PBEsol+DMFT gives the (10-10) surface of Mg2Ni3P (P63/mmc) (4.2 Å thick film) a maximum PM-phase persistent d-shell moment of 0.111 μ_B, a highest instantaneous on-site magnetic moment of the d electrons of 0.942 μ_B and a ratio of the quasiparticle effective mass to the band mass of 1.319.

PBEsol+DMFT gives a (100)-oriented film of CoPt2Ni (thickness ≈ 9 Å, indexed as {110} in the underlying tetragonal cell) a maximum PM-phase persistent d-shell moment of 1.792 μ_B and a highest instantaneous on-site magnetic moment of the d electrons of 1.982 μ_B.